Formula; Symmetry; System; Functional; c44 [GPa]; ν_VRH; Longitudinal wave velocity of the polycrystalline aggregate [km s⁻¹]; Polycrystalline transverse sound velocity [km s⁻¹]; Debye temperature from elastic constants [K]
Mo4AlGeC2; P-6m2; with the lattice vectors of Nb4AlGeC2; PET-OMat-S (machine-learned potential); 59.04; 0.295; 5.023; 2.711; 367.6
Co2WGe3; P-4m2; -; MACE-MPA-0 (machine-learned potential); 50.27; 0.333; 4.996; 2.499; 337.2
FeCuGa2; P4/mmm; -; SevenNet-0 (machine-learned potential); 55.80; 0.381; 4.307; 1.892; 270.6
AgCu; R-3m; -; MACE-MPA-0 (machine-learned potential); 31.69; 0.349; 3.999; 1.927; 260.1